DFT-PBEsol gives Sb3GaO4S2 (space group Amm2) (at 8 GPa) a lattice constant a of 5.020 angstrom, a b lattice parameter of 5.025 angstrom, a length of lattice vector c of 11.06 angstrom, a mass density of 6.701 g/cm^3, a ⟨dNN⟩ of 2.232 angstrom and an average Ga-site bond length (4 nearest neighbors) of 2.022 angstrom.
DFT-PBEsol gives Al1 Bi1 O3 (space group R3m, no. 160) an E_form of -2.14 eV per atom.